Formula, Case, Functional, Remark, Result
the gas-phase reaction Y(OiPr)3 → Y(OiPr)2 + OiPr, -, PBE0-D3(BJ), not checked against measurements, "bond dissociation enthalpy at 298 K 439.7 kJ/mol; ΔS(298 K, 1 bar) for the reaction 162 J/(mol K)"
gas-phase reaction Zn(hmds)2 → Zn(hmds) + hmds, hmds: bis(trimethylsilyl)amido, ωB97M(2)//PBE0-D3(BJ), not checked against measurements, bond dissociation enthalpy at 298 K 411.5 kJ/mol
the gas-phase reaction IrCp(C4H6) → Ir(C4H6) + Cp, C4H6: butadiene, ωB97M(2)//PBE0-D3(BJ), not checked against measurements, bond dissociation enthalpy at 298 K 564.5 kJ/mol
gas-phase reaction SnCpCl3 → SnCpCl2 + Cl, -, CCSD(T)//PBE0-D3(BJ), -, bond dissociation enthalpy at 298 K 351.5 kJ/mol
gas-phase reaction ReCp(CO)2(SMe2) → ReCp(CO)2 + Me2S, -, ωB97M-V//PBE0-D3(BJ), not checked against measurements, "bond dissociation enthalpy at 298 K 200.7 kJ/mol; reaction Gibbs energy, Δ_rG, at T = 298 K and p = 1 bar 149 kJ/mol; reaction Gibbs energy, Δ_rG, at T = 500 K and p = 1 bar 112 kJ/mol; reaction Gibbs energy, Δ_rG, at T = 700 K and p = 1 bar 76 kJ/mol"
gas-phase reaction GaCp → Ga + Cp, -, r2SCAN-D4//PBE0-D3(BJ), not checked against measurements, bond dissociation enthalpy at 298 K 347.4 kJ/mol
gas-phase reaction Zn(mmp)2 → Zn(mmp) + mmp, mmp: 1-methoxy-2-methyl-2-propoxo, r2SCAN-D4//PBE0-D3(BJ), not checked against measurements, bond dissociation enthalpy at 298 K 371.4 kJ/mol
gas-phase reaction Ag(hfac)(CO) → Ag(hfac) + CO, hfac: hexafluoroacetylacetonato, ωB97M(2)//PBE0-D3(BJ), not checked against measurements, bond dissociation enthalpy at 298 K 99.0 kJ/mol